DFT results

When Zr5TiZn3 (P63/mcm) is calculated with r2SCAN, the plasma frequency is 1.15 eV, the rms Fermi velocity is 1.33 ×10⁵ m/s, the resistivity times mean free path is 55.8 ×10⁻¹⁶ Ω m², the lowest plasma frequency is 0.97 eV, the highest plasma frequency is 1.45 eV and the resistivity times mean free path along best axis is 38.8 ×10⁻¹⁶ Ω m².
When Tl2SrO4 (thallium strontium oxide) (Pnma) is calculated with r2SCAN, the field gradient Vzz (Sr) is 1.92 ×10²¹ V/m², the field gradient's asymmetry (Sr) is 0.07, the quadrupole coupling size (Sr) is 14.2 MHz and the highest NQR line (Sr) is 2.36 MHz.
When La5Cu5O13 (P4/m) is calculated with HSE06, the mean electron mass is 1.10 electron masses.
We ran r2SCAN on UAsSe (P4/nmm) and found that its mean interband ε2 from 800 to 2500 nm is 21.